Simulation summary

Compound  Space group  Case  Method  Result  expt.
NaCl  Fm-3m  on the lattice of NaBr  PBEsol  mean electronic relative permittivity 2.425; long-wavelength refractive index (mean over directions) 1.557; birefringence (extraordinary less ordinary index) 0.000  unstrained NaCl (Fm-3m): refractive index 1.49 (infrared); unstrained NaCl (NaCl type, Fm-3m): electronic permittivity 2.3
La2Au4GaSb  R-3m  -2.4% biaxial strain in the (10-10) plane  PBEsol  lattice constant a 5.189 Å; lattice constant c 23.67 Å; density 11.80 g/cm³; mean distance to the nearest neighbour 2.851 Å; shortest distance from La to its first shell of neighbours 2.972 Å; longest distance from La to its first shell of neighbours 3.617 Å  -
Ru2FeSi  Fm-3m  -  PBEsol  volume 12.5 Å³/atom  -
AgInFe2Te4  I-42m  -  MACE-MPA-0 (machine-learned potential)  formation energy -0.03 eV/atom  -